DFT results

Os$_3$NiSb$_3$As$_5$ (#6) by PBE => lattice constant a 5.620 Å, cell length b 3.171 Å, c 12.81 Å, theoretical density 9.959 g/cc, mean nearest-neighbour (NN) spacing 2.514 Å, conventional unit cell angle β 90.77 deg